crystal & space group & system & method & remark & defect formation energy [eV] \\
\hline
tetragonal Ti$_6$MoCu & I4/mmm, No. 139 & neutral $\mathrm{V_{Mo}}$, 32-atom cell, from the pure elements & vdW-DF-cx & doubtful: it includes the strain energy of another functional's geometry & 1.61 \\
cubic PtGeTe & P2$_1$3, No. 198 & neutral $\mathrm{V_{Ge}}$, 24-atom cell, from the pure elements & GGA-PBEsol & - & 2.57 \\
monoclinic Ba$_3$Au$_2$In$_7$ & C2/m, No. 12 & neutral $\mathrm{B_{i}}$, 36-atom cell, from the pure elements & PET-MAD-S 1.6 (machine-learned potential) & - & 2.20 \\
Rb4AuBr3 & Cmmm & neutral Rb vacancy (next to 1 Au and 5 Br), 32-atom cell, from the pure elements & HSE & doubtful: it includes the strain energy of another functional's geometry & 4.16 \\
monoclinic ordered PtSSe$_{0.5}$Te$_{0.5}$ & Cm, No. 8 & neutral $\mathrm{V_{S}}$ (site 2 of 4), 36-atom cell, from the pure elements & MACE-MPA-0 (machine-learned potential) & doubtful: it includes the strain energy of another functional's geometry & 1.18 \\
In5GaP4Sb2 & P3m1 & neutral In vacancy (site 5 of 5), 36-atom cell, from the pure elements & GGA-PBEsol & - & 1.27 \\
rhombohedral YMo$_6$Se$_8$ & R-3, No. 148 & neutral $\mathrm{V_{Mo}}$, 30-atom cell, from the pure elements & r²SCAN+rVV10 & - & 2.34 \\
TaNbCN & P3m1 & neutral Ta vacancy (next to 3 C and 3 N), 48-atom cell, from the pure elements & MACE-MPA-0 (machine-learned potential) & - & 2.83 \\